the SiHOC(CH3)(CHC(CH3)(O)) adsorbate on Pt(111) was studied in RPBE//rev-vdW-DF2 (remark: the same calculation in rev-vdW-DF2 missed its lab check), where its ΔE_form (ref. CH4(g), H2O(g), SiH4(g), H2(g)) equals 4.78 eV.
CH2C(O)CC(CH)O adsorbed on Ir(211) precovered with 3.7 O per nm² (1.09 nm² cell) was studied in rev-vdW-DF2 (remark: this method missed its lab check on clean surfaces), where its formation energy w.r.t. CH4(g) + H2O(g) + H2(g) equals 6.22 eV and its change in adsorption energy relative to the clean surface (positive = weaker binding) equals 1.21 eV.
interstitial O near the interface of HfO2 on Ge(001) (1.1 Å into the Ge from interface 1, the upper (001) face of Ge against HfO2, bonded to 2 Ge at charge +2, bonded to 1 Ge + 1 Hf at charge -2, Fermi level at the VBM of Ge, against O2 molecules) was studied in r²SCAN (remark: one site in one model; includes a wider rearrangement of the stack; its rebonding leaves an atom further out short of a bond; not converged with the cell's size; its depth differs with its charge; not checked against measurements), where its E^f (q = -1) equals -1.46 eV and its E^f (q = -2) equals -1.18 eV.
Within HISS, an Al vacancy near the interface of Si3N4 on the polar faces of Al0.25Ga0.75N (5.8 Å into the Al0.25Ga0.75N from interface 1, the metal face, (0001), of Al0.25Ga0.75N against Si3N4, at a site bonded to 4 N, Fermi level at the VBM of Al0.25Ga0.75N, against fcc Al) (remark: one site in one model; a broken-symmetry spin state; a hybrid's energy for a metal is a doubtful reference; not checked against measurements) is found to have an E^f (q = +1) of 8.55 eV.
atomic H adsorbed on Ru(10-15) precovered with 8.9 NH per nm² (1.35 nm² cell) was studied in rev-vdW-DF2 (remark: this method missed its lab check on clean surfaces), where its E_f [reference species: H2(g)] equals -0.49 eV and its change in adsorption energy relative to the clean surface (positive = weaker binding) equals 0.15 eV.
interstitial C close to the interfaces between SiO2 and both polar basal faces of 4H-SiC (model 3) (0.6 Å into the amorphous SiO2 from interface 2, the C face, (000-1), of 4H-SiC against SiO2, bonded to 1 C + 1 O at charge +2, bonded to 1 C + 1 H + 1 O + 1 Si at charge -2, Fermi level at the VBM of 4H-SiC, against graphite) was studied in HSE (remark: one site in one model; includes a wider rearrangement of the stack; a charge may be bound only by the small cell; not checked against measurements), where its E^f (q = -1) equals 5.59 eV.
CH3C(CH2)NCCHN on the Co/Si-terminated (110) surface of CoSi2 was studied in optB88-vdW//rev-vdW-DF2 (remark: the same calculation in rev-vdW-DF2 missed its lab check), where its formation energy w.r.t. CH4(g) + NH3(g) + H2(g) equals 5.42 eV.
Within optB88-vdW//rev-vdW-DF2, SiH2 adsorbed on Si-terminated Mo3Si(110) precovered with 17.7 F per nm² (1.35 nm² cell) (remark: the same calculation in rev-vdW-DF2 missed its lab check on clean surfaces; the surface itself rearranges; the layer rearranges into a higher form than its reference, and a lower one may exist; an adsorbed state may be short-lived) is found to have a formation energy ΔEf with respect to gaseous SiH4 and H2 of 1.32 eV and a change in adsorption energy relative to the clean surface (positive = weaker binding) of 2.19 eV.
Within rev-vdW-DF2, H* on Al/Co-terminated CoAl(110) bearing 14.3 Al* per nm² (slab cell with a surface area of 0.91 nm²) (remark: this method missed its lab check on clean surfaces) is found to have an E_f [reference species: H2(g)] of -0.45 eV and a change in adsorption energy relative to the clean surface (positive = weaker binding) of 0.29 eV.
interstitial H in the SiO2/Si(110) interface region (a-SiO2 at 3.0 Å from interface 2, q = +1 with 1 bonded O, q = -1 with 1 bonded Si, Fermi level at EV(Si), against gas-phase H2 molecules) was studied in HSE (remark: one site in one model; its depth differs with its charge; not checked against measurements), where its E^f (q = -1) equals 3.02 eV.
Al(MeCp)I adsorbed on Al-terminated D023-ZrAl3(110) was studied in rev-vdW-DF2 (remark: this method missed its lab check; some starts fell apart, so it may be short-lived), where its formation energy (reference phases: Al(s), CH4(g), HI(g), H2(g)) equals 3.49 eV.
an O vacancy near the interface of amorphous SiO2 on β-Ga2O3(-201) (6.1 Å into the β-Ga2O3 from interface 2, at a site bonded to 4 Ga, Fermi level at the VBM of β-Ga2O3, against O2 molecules) was studied in HISS (remark: one site in one model; not checked against measurements), where its E^f (q = +1) equals 1.51 eV and its E^f (q = 0) equals 4.81 eV.
atomic H adsorbed on Al-terminated Al3Ti(110) precovered with 17.1 H per nm² (1.4 nm² cell) was studied in r2SCAN+rVV10//rev-vdW-DF2 (remark: the same calculation in rev-vdW-DF2 missed its lab check on clean surfaces; the search may have missed a lower arrangement of the layer), where its E_f [reference species: H2(g)] equals -0.09 eV and its change in adsorption energy relative to the clean surface (positive = weaker binding) equals 0.10 eV.
Within rev-vdW-DF2, CH2C(CH2)NH on the Al-terminated (100) surface of NiAl (remark: this method missed its lab check) is found to have a formation energy w.r.t. CH4(g) + NH3(g) + H2(g) of 0.82 eV.
Cu(dmap) adsorbed on Al/Cu-terminated η2-CuAl(001) (axes b < c < a) (dmap: 1-dimethylamino-2-propoxide) was studied in rev-vdW-DF2 (remark: this method missed its lab check), where its formation energy (reference states: Cu(s), CH4(g), H2O(g), NH3(g), H2(g)) equals 2.68 eV.
CNH2* on tetragonal MoSi2(110) (Mo/Si termination) was studied in optB88-vdW//rev-vdW-DF2 (remark: the same calculation in rev-vdW-DF2 missed its lab check), where its formation energy w.r.t. CH4(g) + NH3(g) + H2(g) equals 0.80 eV.
SiH3SiH2 adsorbed on the mixed nickel/silicon-terminated (111) face of NiSi already covered with 6.9 chlorine atoms per square nanometer (slab cell with a surface area of 1.16 nm²) was studied in optB88-vdW//rev-vdW-DF2 (remark: the same calculation in rev-vdW-DF2 missed its lab check on clean surfaces), where its formation energy ΔEf with respect to gaseous SiH4 and H2 equals -0.58 eV and its change in adsorption energy relative to the clean surface (positive = weaker binding) equals 0.43 eV.
The neutral V_{Au} defect in Au (space group Fm-3m) was studied in PBEsol on r2SCAN geometries (remark: not checked against measurements), where its E_form equals 0.66 eV.
oxygen vacancy (V_O) close to the interface between amorphous HfO2 and amorphous Al2O3 (at a depth of 5.0 Å in amorphous Al2O3 from interface 1, 3-fold coordinated by Al, EF = E_VBM of a-HfO2, relative to molecular O2) was studied in HISS (remark: one site in one model; includes a wider rearrangement of the stack; a lower state of another sort isn't counted; not converged with the cell's size; an unsure charge correction; a lower structure may be missing; not checked against measurements), where its E^f (q = +2) equals -1.28 eV.
CH2 adsorbed on Mo(110) precovered with 3.6 PF3 per nm² (1.12 nm² cell) was studied in rev-vdW-DF2 (remark: this method missed its lab check on clean surfaces), where its formation energy ΔEf with respect to gaseous CH4 and H2 equals 0.15 eV and its change in adsorption energy relative to the clean surface (positive = weaker binding) equals -0.09 eV.
Within HISS, interstitial O near the interface of Al2O3 on GaN(0001) (2.9 Å into the amorphous Al2O3 from interface 2, the N face, (000-1), of GaN against Al2O3, bonded to 2 Al + 1 O at charge 0, bonded to 4 Al at charge -2, Fermi level at the VBM of GaN, against O2 molecules) (remark: one site in one model; not checked against measurements) is found to have an E^f (q = 0) of 0.89 eV.
CH2CH2OH adsorbed on Rh(111) precovered with 1.9 (EtCp) per nm² (1.57 nm² cell) was studied in optB88-vdW//rev-vdW-DF2 (remark: the same calculation in rev-vdW-DF2 missed its lab check on clean surfaces), where its formation energy w.r.t. CH4(g) + H2O(g) + H2(g) equals 1.47 eV.
Within HSE, interstitial F in amorphous In-Zn oxide (In:Zn = 2:1) (mean over 3 sites with 2 In + 1 Zn around the defect's anion, Fermi level at the conduction band minimum, against ½F2) (remark: a learned potential made the glass; not checked against measurements) is found to have a defect formation energy E^f[X^q] for q = -1 of -2.80 eV.
N replacing O near the interface of an amorphous SiO2 layer on amorphous InGaZnO4 (0.8 Å into the amorphous InGaZnO4 from interface 1, at a site bonded to 1 Ga + 1 In + 1 Si, Fermi level at the VBM of amorphous InGaZnO4, against N2 molecules and O2 molecules) was studied in HISS (remark: one site in one model; not checked against measurements), where its E^f (q = 0) equals 4.70 eV and its E^f (q = -1) equals 7.49 eV.
Within DD-PBE0, interstitial Cl in amorphous Ga-Zn oxide (Ga:Zn = 1:2) (at a site where it rests at charge -1 as a chloride ion, with Cl bonded to Zn at 2.30 Å, Zn at 2.38 Å, Fermi level at the conduction band minimum, against ½Cl2) (remark: a learned potential made the glass; not checked against measurements; one site in one model; may include the glass's own relaxation; includes a lasting rearrangement of the glass) is found to have a defect formation energy E^f[X^q] for q = -1 of -2.30 eV.
Within rev-vdW-DF2, cyclo[C(CHC)CCHCHCH](ads) on Ni2Al3(10-11), Al-terminated (remark: this method missed its lab check) is found to have a formation energy ΔEf with respect to gaseous CH4 and H2 of 7.39 eV.
near-interfacial O_i defect in an a-Al2O3/a-SiO2 stack (0.1 Å into amorphous SiO2 from interface 2, bonded to 1 Al + 1 O at charge +1 and to 3 Al at charge -2, EF at the VBM of amorphous Al2O3, relative to O2 molecules) was studied in HSE (remark: one site in one model; not checked against measurements), where its E^f (q = 0) equals 0.83 eV, its E^f (q = -1) equals 2.76 eV and its E^f (q = -2) equals 4.00 eV.
F_O in low-density a-InGaZnO4 (5.24 g/cm³) (for EF at the conduction band minimum and ½F2 and ½O2 reservoirs, at the oxygen site formerly bound to zinc at 1.99 and 2.00 Å and indium at 2.05 and 2.16 Å) was studied in r²SCAN (remark: a learned potential made the glass; not checked against measurements; one site in one model; includes a lasting rearrangement of the glass), where its defect formation energy E^f[X^q] for q = +1 equals -1.47 eV.
Within r2SCAN+rVV10//rev-vdW-DF2, CH2 on the (101) face of Al/Cu-terminated θ-CuAl2 (remark: the same calculation in rev-vdW-DF2 missed its lab check) is found to have a formation energy ΔEf with respect to gaseous CH4 and H2 of 1.07 eV.
Ru(Me-amd)2 adsorbed on Al/Ru-terminated RuAl(110) (Me-amd: N,N'-dimethylacetamidinate) was studied in optB88-vdW//rev-vdW-DF2 (remark: the same calculation in rev-vdW-DF2 missed its lab check), where its formation energy (reference phases: Ru(s), CH4(g), NH3(g), H2(g)) equals 6.25 eV.
Within HSE, an O vacancy near the Al2O3/In-terminated InAs(001) interface (1.1 Å into the amorphous Al2O3 from interface 2, the lower cation-terminated (001) face of InAs against Al2O3, at a site bonded to 2 Al + 1 In, Fermi level at the VBM of InAs, against O2 molecules) (remark: one site in one model; not converged with the cell's size; not checked against measurements) is found to have an E^f (q = +1) of 4.08 eV.
the F-precovered (4.8 atoms/nm²) Si termination of tetragonal WSi2(112) with one C adatom added (slab cell with a surface area of 1.24 nm²) was studied in rev-vdW-DF2 (remark: this method missed its lab check on clean surfaces; the surface itself rearranges), where its formation energy ΔEf with respect to gaseous CH4 and H2 equals 2.28 eV and its change in adsorption energy relative to the clean surface (positive = weaker binding) equals 0.14 eV.